crystal; symmetry; system; functional; average surface stress (fxx + fyy)/2 (positive in tension) [N/m]
InTe; Pm-3m; (111) surface, ending in half a plane of Te over In; r2SCAN+rVV10; 0.5
V2FePt3; Cmmm; (131) surface, ending in V2FePt3 over V2FePt3; r2SCAN; 2.2
(100)-oriented orthorhombic BiGeS5Sr2 surface; Cmc21; top layer BiGeS5Sr2, then BiGeS5Sr2; r2SCAN+rVV10; 0.0
(010)-oriented orthorhombic Fe2HfSi2 surface; Pbcm; top layer Fe, then Si; r2SCAN; 1.4
(100)-oriented tetragonal Al3CuNi2 surface; P4/mmm; top layer a half layer of Ni2Cu, then 3 Al; r2SCAN; 2.1
(100)-oriented B2 nickel monoaluminide surface; Pm-3m; top layer a half layer of Al, then Ni; r2SCAN; 3.0
Li2ZrF6; P-31m; (10-10) surface, ending in LiF2 over ZrF2; r2SCAN; 0.2
(001)-oriented orthorhombic Ca2SiZn3 surface; Fmmm; top layer a half layer of Ca, then 2 Zn; r2SCAN; 1.7
wurtzite GaAs; P63mc; (11-20) surface, ending in GaAs over GaAs; r2SCAN; 0.4
(010)-oriented orthorhombic PdSe2Tl2 surface; Pbam; top layer Tl, then Se; r2SCAN+rVV10; 0.6
(101)-oriented orthorhombic Hf3NiSb7 surface; Pnma; top layer Sb, then Sb and Sb; r2SCAN; 0.7
Ti10Si7; P-31m; (10-10) surface, ending in 2 Si over 2 Ti; r2SCAN; 2.6
(001)-oriented monoclinic C3S2Y6 surface; C2/m; top layer a half layer of S, then 3 Y; r2SCAN; 0.3
Y6GaBi2; P-62m; (10-10) surface, ending in Y over Bi; r2SCAN+rVV10; 0.5
RuPdAl2; P4/mmm; (110) surface, ending in RuPdAl2 over RuPdAl2; r2SCAN; 2.8
(011)-oriented orthorhombic CuHfMnSe4 surface; Imma; top layer a half layer of Mn, then Cu; r2SCAN; 0.1
(001)-oriented orthorhombic Ga2RhSc surface; Cmcm; top layer Ga, then ScRh; r2SCAN; 2.6
Ni4Pt; I4/m; (121) surface, ending in Ni4Pt over Ni4Pt; r2SCAN; 2.4
MgGa2F6; C2/c; (31-1) surface, ending in F over 2 F; r2SCAN; 0.2
(123)-oriented orthorhombic In6Sc5Zr surface; Immm; top layer In6Sc5Zr, then In6Sc5Zr; r2SCAN; 1.2
(100)-oriented monoclinic AsAuSn surface; C2; top layer As, then Sn; r2SCAN+rVV10; 0.3
(14-50)-oriented rhombohedral Ni4Ti3 surface; R-3; top layer TiNi, then TiNi2; r2SCAN; 3.0
Zr3C2S; P63/mmc; (0001) surface, ending in half a plane of S over Zr; r2SCAN; 1.8
(110)-oriented monoclinic C6H4Cl3CsN2O3 surface; P21/m; top layer a half layer of H, then 2 H, N, O, a half layer of H and OCl; r2SCAN+rVV10; 0.1
MnFeGa; I4mm; (110) surface, ending in MnFeGa over MnFeGa; r2SCAN; 1.7
(001)-oriented monoclinic BiRbS4Si surface; P21/c; top layer Rb, then S; r2SCAN+rVV10; 0.1
(010)-oriented orthorhombic Si4Y5 surface; Pnma; top layer Si, then Y; r2SCAN; 0.3
(110)-oriented triclinic As2CdGeK surface; P-1; top layer Cd, then As; r2SCAN+rVV10; 0.3
monoclinic zirconium trisulphide (ZrS3); P21/m; (102)-oriented surface, top layer S, then S, Zr, S, S, S and S; r2SCAN+rVV10; 0.2
(010)-oriented orthorhombic Mg5Y6Zn surface; Cmmm; top layer 2 Mg, then 2 Y; r2SCAN; 0.2
(10-11)-oriented trigonal Bi2Ca2Sr surface; P-3m1; top layer Ca, then Bi; r2SCAN+rVV10; 0.6
(010)-oriented orthorhombic Al2PtSr surface; Cmcm; top layer Sr, then 2 Al; r2SCAN; 0.2